Simulation summary

With DFT (r2SCAN), we obtain for Pd diffusion along the Ir(111)/O-terminated α-quartz SiO2(0001) coincidence interface (near-coincidence 13:4 cell, rotated through 13.9°, SiO2 layer under -0.4% and -0.4% in-plane strain) (remark: this method missed its lab check; an idealized interface) an energy of substitutional Pd relative to the lowest-energy Pd configuration there of 0.00 eV, an energy of the Pd–vacancy complex on Ir sites above the most stable Pd configuration there of 0.08 eV and a relative energy of the Pd interstitial or interstitialcy, referenced to the most stable Pd state there of 0.18 eV.